DFT-PBEsol gives Y₂Ir₃Si₅ (Ibam) (r²SCAN geometry, c < a < b setting) a ballistic conductance per area (across the (001) plane) of 0.300 ×10¹⁵ S/m², a ballistic conductance per area (across the (100) plane) of 0.220 ×10¹⁵ S/m², a ballistic conductance per area (across the (010) plane) of 0.237 ×10¹⁵ S/m², a ballistic conductance per area (across the (110) plane) of 0.240 ×10¹⁵ S/m², a ballistic conductance per area (across the (101) plane) of 0.285 ×10¹⁵ S/m² and a ballistic conductance per area (across the (011) plane) of 0.290 ×10¹⁵ S/m².

r²SCAN+SOC predicts that Mg₂Cu (Fddd) (a shortest, b intermediate, c longest) (remark: not checked against measurements) has a ballistic conductance per area (across the (001) plane) of 0.477 ×10¹⁵ S/m², a ballistic conductance per area (across the (100) plane) of 0.589 ×10¹⁵ S/m², a ballistic conductance per area (across the (010) plane) of 0.533 ×10¹⁵ S/m², a ballistic conductance per area (across the (110) plane) of 0.567 ×10¹⁵ S/m², a ballistic conductance per area (across the (101) plane) of 0.583 ×10¹⁵ S/m² and a ballistic conductance per area (across the (011) plane) of 0.518 ×10¹⁵ S/m².

r²SCAN+SOC gives LiIrB (Fddd) (r2SCAN-relaxed structure, a < b < c) a ballistic conductance per area (across the (001) plane) of 0.0849 ×10¹⁵ S/m², a ballistic conductance per area (across the (100) plane) of 0.114 ×10¹⁵ S/m², a ballistic conductance per area (across the (010) plane) of 0.140 ×10¹⁵ S/m², a ballistic conductance per area (across the (110) plane) of 0.131 ×10¹⁵ S/m², a ballistic conductance per area (across the (101) plane) of 0.120 ×10¹⁵ S/m² and a ballistic conductance per area (across the (011) plane) of 0.128 ×10¹⁵ S/m².

DFT-PBEsol predicts that Li (Im-3m) (remark: not checked against measurements) has a ballistic conductance per area (across the (001) plane) of 0.796 ×10¹⁵ S/m², a ballistic conductance per area (across the (110) plane) of 0.789 ×10¹⁵ S/m², a ballistic conductance per area (across the (111) plane) of 0.816 ×10¹⁵ S/m² and a ballistic conductance per area (mean over all planes) of 0.797 ×10¹⁵ S/m².

DFT-PBEsol predicts that La3Se4 (I-43d) (r2SCAN structure) (remark: without dispersion, so weakly bound layers or chains may lie too far apart) has a ballistic conductance per area (across the (001) plane) of 0.273 ×10¹⁵ S/m², a ballistic conductance per area (across the (110) plane) of 0.284 ×10¹⁵ S/m² and a ballistic conductance per area (across the (111) plane) of 0.298 ×10¹⁵ S/m².

DFT-r2SCAN predicts that CdMo₆S₈ (R3̄) (r2SCAN-relaxed structure) has a ballistic conductance per area (across the (0001) plane) of 0.245 ×10¹⁵ S/m², a ballistic conductance per area (across the (10-10) plane) of 0.224 ×10¹⁵ S/m², a ballistic conductance per area (across the (11-20) plane) of 0.223 ×10¹⁵ S/m² and a ballistic conductance per area (across the (10-11) plane) of 0.244 ×10¹⁵ S/m².

DFT-r2SCAN gives Heusler Pd₂ZrAl (remark: not checked against measurements; the lattice has imaginary phonons at 295 K in one or more functionals) a ballistic conductance per area (across the (001) plane) of 0.606 ×10¹⁵ S/m², a ballistic conductance per area (across the (110) plane) of 0.671 ×10¹⁵ S/m², a ballistic conductance per area (across the (111) plane) of 0.722 ×10¹⁵ S/m² and a ballistic conductance per area (mean over all planes) of 0.675 ×10¹⁵ S/m².

DFT-r2SCAN gives La₃Pd₄Zn₄ (Immm) (r2SCAN-relaxed structure, a < b < c) a ballistic conductance per area (across the (111) plane) of 0.488 ×10¹⁵ S/m².